Computed values

At the PBE level, V₄CN₃ (space group Cmmm, orthorhombic) shows a Debye temperature Θ_D from the average sound velocity of 833.5 K. At the PBEsol level, NbC (space group P63/mmc) shows a Debye temperature Θ_D from the average sound velocity of 660.8 K. In the lab, NbC (NaCl type, Fm-3m) shows a Debye temperature of 637 K (298 K, diffraction, X-ray Debye-Waller factors). According to PBEsol, PdPt (space group P4/mmm) (on the lattice of NiPt) has a Debye temperature Θ_D from the average sound velocity of 371.4 K. According to PBEsol, ZrZn2In (space group P4/mmm) has a Debye temperature Θ_D from the average sound velocity of 363.1 K.